DFT results

Within HSE06-D3(BJ)//r²SCAN+rVV10, the reaction O-H* + MoO2Cl2 → O-MoO2Cl* + HCl (first ligand exchange) on hydroxylated h-La2O3(0001) with 10.0 OH/nm² (surface cell area 1.20 nm²) (remark: r2SCAN+rVV10 missed its lab check on barriers; a higher saddle may lie on the way; a lower path may exist; the saddle covers only a later part of the step; the saddle covers only part of the step; the saddle may be that of another motion) is found to have a barrier for the back reaction out of an intermediate of 0.03 eV.